Computed values

## yttrium tetraboride(101) surface [P4/mbm], 5.2 Å thick layer
optB88-vdW results
WF: 4.02 eV
measured: YB4 (phase not stated): work function 3.2 eV (1530 to 1890 K, Richardson value, powder cathode on Ta after conditioning, thermionic emission)